trigonal Pb₇SiC₄ in P3m1, trigonal by PBEsol => DOS within ~0.4 eV of E_F 0.316 states/eV per atom
β-oxygen (O), under biaxial strain of +2% in the (0001) plane by TM (remark: doubtful) => directionally averaged hole effective mass (harmonic mean) 4.875 m_e
Mg3BN3 in P4/mmm, +1.5% biaxial strain in the (100) plane, other dimensions held by GLLB-SC => calculated E_g^dir 2.005 eV
orthorhombic Pd₄Ag₂Hg in Immm, orthorhombic by HSE06 => DOS within ~0.2 eV of E_F 0.252 states/eV per atom
tetragonal Ti₂VW₃ in P4/mmm, tetragonal by PBEsol => frequency of the lowest Γ-point optical mode (negative values denote imaginary frequencies) 49.24 cm-1
tetragonal VPd₇ in I4/mmm, tetragonal, biaxially strained by +3% in the (110) plane, cell otherwise fixed by r2SCAN => mean nearest-neighbour (NN) spacing 2.732 Å, minimum first-shell coordination distance d_min of V 2.720 Å, longest center-to-vertex distance in the V coordination polyhedron 2.848 Å
triclinic C₄N₅O₃ in P1̄, triclinic, at 4.5 gigapascals by PBEsol+D3 => DOS within ~0.4 eV of E_F 0.192 states/eV per atom
V2RhPd in P4/mmm by r2SCAN => E_form -0.31 eV atom⁻¹
Fe6In2SnPb3 in Imm2 by HSE12 (remark: not the ground state) => calculated energy gap 0.00 eV
tetragonal Co₂ZrSi₂ in I4/mmm, tetragonal, under biaxial strain of -1.5% in the (100) plane by r2SCAN+rVV10 => DOS within ~0.2 eV of E_F 0.458 states/eV per atom
tetragonal Rb₂LiAuH₆ in I4/mmm, tetragonal by r2SCAN => electron effective mass 0.96 m_e
beta-NaC₂N₃ by PBEsol => E_form -0.05 eV atom⁻¹